First-principles data

amorphous In-Ga mixed oxide with a molar In-to-Ga ratio of 2:1, O atom (bonded to 3 In and 1 Ga at 2.06 to 2.26 Å), defect-free, quenched sample 5 by DFT (r2SCAN) (remark: such values missed their lab check; a learned potential made the glass) -> nuclear quadrupole coupling constant C_Q of ¹⁷O -1.67 MHz, asymmetry parameter η of the electric field gradient tensor 0.21
amorphous In-Ga oxide (In:Ga = 3:1), O atom (bonded to 3 In; 3.33 Å from the defect) at interstitial H (charge +1; as a hydroxyl; nearest metals Ga at 2.5 Å, In at 2.6 Å, In at 2.9 Å, In at 3.0 Å and In at 3.1 Å) by DFT (r2SCAN) (remark: such values missed their lab check; a learned potential made the glass) -> nuclear quadrupole coupling constant C_Q of ¹⁷O 3.47 MHz, asymmetry parameter η of the electric field gradient tensor 0.72
amorphous In-Zn oxide (In:Zn = 2:1), O atom (bonded to 4 In; 3.84 Å from the defect) at interstitial H (charge -1; as a hydroxyl; nearest metals In at 2.4 Å, In at 2.7 Å, In at 2.7 Å, In at 3.3 Å and In at 3.4 Å) by LAK on r2SCAN geometries (remark: such values missed their lab check; a learned potential made the glass; it may ionize in a larger cell; metals trap two of the electrons, and in HSE06 such forms are almost never as stable as charge +1) -> nuclear quadrupole coupling constant C_Q of ¹⁷O -0.62 MHz
amorphous In-Ga-Zn-O (In:Ga:Zn = 10:1:1), O atom (bonded to 4 In at 2.10 to 2.28 Å), defect-free, quenched sample 6 by DFT (r2SCAN) (remark: such values missed their lab check; a learned potential made the glass) -> nuclear quadrupole coupling constant C_Q of ¹⁷O -1.70 MHz, asymmetry parameter η of the electric field gradient tensor 0.84